Computed values

Ba3Al2WO9 (P-3m1)
functional: r²SCAN
remark: doubtful
mean electron effective mass: 1.44 m_e

In<sub>5</sub>Ga<sub>2</sub>N<sub>7</sub> (No. 119)
functional: r²SCAN
remark: doubtful: the gap is so narrow that the bands may be inverted
mean electron effective mass: 0.04 m_e